{"formula": "trigonal BaY2S3(10-10) surface", "sg": "#164", "case": "3.4 Å slab", "xc": "r2SCAN", "calculated electronic band gap [eV]": 0.00}
{"formula": "tetragonal La2RhAl4Ge2(100) surface", "sg": "#139", "case": "4.3 Å slab", "xc": "HSE06", "calculated electronic band gap [eV]": 0.00}
{"formula": "rhombohedral FePt2Au(11-20) surface", "sg": "#166", "case": "8.3 Å slab", "xc": "HSE12s", "calculated electronic band gap [eV]": 0.00}
{"formula": "B19 VPt(001) surface", "sg": "#51", "case": "14.2 Å slab", "xc": "HSE06", "calculated electronic band gap [eV]": 0.00}